Simulation summary

KCuTe in P6$_{3}$/mmc by HSE06 => calculated band-gap energy 1.66 eV
Na$_{23}$AuSi$_{12}$O$_{36}$ in P1 by HSE06 => calculated band-gap energy 4.83 eV
ordered Hf$_{0.875}$Ti$_{0.125}$O$_{2}$ in P1 by HSE06 => calculated band-gap energy 4.75 eV
Ba2YRe2Co2Si4 in I-4m2 by r²SCAN => calculated band-gap energy 0.00 eV
La$_{8}$Gd$_{8}$Al$_{16}$O$_{47}$ in Pm by r²SCAN => calculated band-gap energy 1.48 eV
MnCo$_{10}$Ga$_{9}$ in I4/m by r²SCAN => calculated band-gap energy 0.00 eV
MgAl$_{2}$HfN$_{4}$ in R$\bar{3}$m by r²SCAN => calculated band-gap energy 2.22 eV
Sc3TeS in P21/m by HSE06 => calculated band-gap energy 0.00 eV
Sr$_{4}$ScIrSb$_{2}$O$_{12}$ in R$\bar{3}$ by r²SCAN => calculated band-gap energy 1.39 eV
Ca3Ag4ZnAs4S12 in R3 by HSE06 => calculated band-gap energy 2.99 eV
KNb$_{2}$Cl$_{9}$ in P6$_{3}$/mmc by r2SCAN+rVV10 => calculated band-gap energy 0.77 eV
Ba$_{3}$(AsO$_{4}$)$_{2}$ in R$\bar{3}$m by HSE06 => calculated band-gap energy 6.28 eV